Computed values

| crystal | symmetry | case | functional | remark | result |
|---|---|---|---|---|---|
| barium calcium telluride BaCa₅Te₆ | C2/m, #12 | N_Te, site 8j at 0.24 0.33 0.74 | r²SCAN+rVV10 with HSE06 band edges | further charges may be stable | transition level above valence band (+2/+1) 0.23 eV; transition level below conduction band (+2/+1) 2.02 eV; transition level above valence band (+1/-1) 0.46 eV; transition level below conduction band (+1/-1) 1.80 eV |
| Bi₂Ge₃O₉ | P6₃/m, #176 | Sn_Bi | r²SCAN with HSE06 band edges | - | zero phonon line (electron capture at charge 0) 2.29 eV; relaxation energy (electron capture at charge 0) 0.97 eV; mean phonon energy (electron capture at charge 0) 53 meV; lower bound on the Huang Rhys factor (electron capture at charge 0) 18.3; classical barrier to nonradiative capture (electron capture at charge 0) 0.45 eV; emission peak if radiative (electron capture at charge 0) 1.32 eV |